DFT-r2SCAN run on RhNbO4 (110) surface [No. 109], thickness t = 11.9 Å finished: computed E_gap = 0.81 eV
r²SCAN+rVV10 run on ZrTi3N4 (100) surface [No. 139], thickness t = 8.6 Å finished: computed E_gap = 0.00 eV